Within SevenNet-0 (machine-learned potential), Eu₂O₂S (#164) is found to have a volume of 18.4 Å³ per atom. Within GGA-PBEsol, the (11-20) surface of Ga2Al2P3As (P3m1) (3.9 Å film) is found to have a computed band gap of 1.97 eV.